Simulation summary

* amorphous HfO2 with 6.7 OH per nm², reaction O-H* + HfCl4 → O-HfCl3* + HCl at a full inhibitor layer of benzenethiol (bound by PhSH + OH* → C6H5S* + H2O; 4.2 per nm²), 1.19 nm² cell, gas at 10 Pa: transition-state theory on ωB97M-V//r²SCAN+rVV10 (remark: not checked against measurements; from a constrained structure, not a true saddle; one patch of a glass that a learned potential made; other bonds change too; with estimated vibrations) log10 of the rate constant of the reaction from the adsorbed state in s⁻¹ (250 °C) -5.4
* surface reaction AlH3Br_ads → AlH3_ads + Br_ads on single-crystal W(110): RPBE//rev-vdW-DF2 activation barrier from the adsorbed reactant 0.85 eV
* amorphous InGaZnO_x (In/Ga/Zn molar ratio 1/3/6), Zn atom (with a share of the trapped electrons; neighbours O at 2.02, 2.05 and 2.07 Å; nearest metal Zn at 2.51 Å; 5.13 Å from the defect) at interstitial H (charge -1; as a hydroxyl; nearest metals Zn at 2.5 Å, Zn at 2.6 Å, Zn at 2.7 Å, Ga at 2.8 Å and Ga at 2.8 Å): LAK on r²SCAN geometries (remark: such values missed their lab check; a learned potential made the glass; metals trap two of the electrons, and in HSE06 such forms are almost never as stable as charge +1) quadrupole coupling C_Q of ⁶⁷Zn 18.2 MHz, field-gradient asymmetry η 0.61
* silanol-terminated SiO2(101) in the α-cristobalite structure, αOH = 4.9 OH/nm² (single silanols only), reaction OH* + EtSH → SEt* + H2O (surface group's replacement), slab model with a 1.63 nm² lateral cell: rev-vdW-DF2//r²SCAN+rVV10 (remark: not checked against measurements) activation barrier (from the adsorbed state) 1.54 eV, transition-state energy (relative to the separated reactants) 0.94 eV, reverse barrier (from the adsorbed products) 1.07 eV
* amorphous InGaZnO_x (In/Ga/Zn molar ratio 1/1/2), O atom (neighbours Ga at 1.84 Å (which has 4 O), Ga at 1.89 Å (5 O), Zn at 1.92 Å (5 O)), melt-quench model no. 2, without defects, 1 eV smearing, energy calibration from the experimental ZnO peak position: r²SCAN with half a core hole (remark: not checked against measurements; a learned potential made the glass) peak cross-section of the O K-edge absorption (1st of 2 peaks) 0.93 Mb, peak cross-section of the O K-edge absorption (2nd of 2 peaks) 1.36 Mb
* C at the asymmetric 52.2° grain boundary (3 -4 0)/(2 -11 10) (Σ75) in bcc Mo, lowest arrangement found, 1.34 solute atoms per nm²: r2SCAN shortest C-Mo distance 2.12 Å, mean Bader charge of the C solute atoms -1.50 e, mean Voronoi volume of the C solute atoms 10.9 Å³
* P42/nmc tetragonal HfO2:(Sc,F), Sc on 3.12% of cation sites, F on 1.56% of anion sites, σ = 0, single SQS configuration, Hf31ScO63F: r²SCAN+rVV10 effective coordination number of F 2.7, mean bond length of F 2.189 Å
* bare Ru(0001) versus amorphous Al2O3 with 7.2 OH per nm², initial uptake of dicarbonyl(cyclopentadienyl)(ethyl)ruthenium with no inhibitor, precursor at 10 Pa: transition-state theory on optB88-vdW//r²SCAN+rVV10 (no better than guessing on published processes) (remark: r2SCAN+rVV10 missed its lab check on sticking probabilities; first steps on ideal surfaces, not a film's selectivity; one patch of a glass that a learned potential made; the slab has a lower form; this approach missed its lab check on selectivity; uptake on Al2O3 may be too high; uptake on Ru(0001) may be too high) log10 of the uptake rate on Ru(0001) over that on Al2O3 (150 °C) 6.9, log10 of the uptake rate on Ru(0001) over that on Al2O3 (250 °C) 6.7, log10 of the uptake rate on Ru(0001) over that on Al2O3 (350 °C) 6.5
* amorphous InGaZnO_x (In/Ga/Zn molar ratio 1/2/1), O atom (bonded to 1 In and 2 Ga; 3.63 Å from the defect) at an O vacancy (charge +2; the missing O was bonded to 1 In, 1 Ga and 1 Zn; nearest metals Zn at 2.1 Å, Ga at 2.7 Å, In at 2.9 Å, Zn at 3.4 Å and Ga at 3.5 Å): r2SCAN (remark: such values missed their lab check; a learned potential made the glass; includes a lasting rearrangement of the glass) quadrupole coupling C_Q of ¹⁷O 5.72 MHz, field-gradient asymmetry η 0.61
* zinc-blende AlAs (F-43m), Se on As's site, charge +1: r2SCAN displacement of Se from the lattice site 0.00 Å
* beta-silicon nitride, titanium incorporated on the silicon sublattice (Ti_Si): r²SCAN with HSE06 band edges (remark: less sure for a partly filled d or f shell; the carriers may be the host's own; a charge may not be stable; the host's gap may be too narrow; this method missed its lab check) transition level above valence band (-1/-2) 5.44 eV, transition level below conduction band (-1/-2) 0.33 eV
* amorphous InGaZnO_x (In/Ga/Zn molar ratio 4/2/3), O atom (of a hydroxyl; neighbours Ga at 1.93 Å (which has 4 O), In at 2.28 Å (6 O); H at 1.010 Å; 1.01 Å from the defect) at interstitial H (charge +1; as a hydroxyl; nearest metals Ga at 2.4 Å, In at 2.7 Å, Ga at 2.8 Å, In at 2.8 Å and In at 2.8 Å), broadened by 1 eV, energy scale aligned to the experimental peak of ZnO: LAK with a full core hole on r²SCAN geometries (remark: not checked against measurements; a learned potential made the glass) peak cross-section of the O K-edge absorption (1st of 2 peaks) 0.76 Mb, peak cross-section of the O K-edge absorption (2nd of 2 peaks) 1.32 Mb